Calculated properties

With rVV10, we obtain for a neutral S-on-Se antisite (site 2 of 3) in Ge4SSe3 (P21/m) (32-atom cell, from the pure elements) a formation energy of -0.32 eV.